Simulation summary

formula, space group, case, functional, calculated bandgap energy [eV]
Pd7PbP2, "I4/mmm, tetragonal", +2.4% biaxial strain in the (001) plane, PBEsol, 0.00
WMo2S2Se4, "Cm, monoclinic", -3.6% biaxial strain in the (001) plane, HSE06+D3, 1.44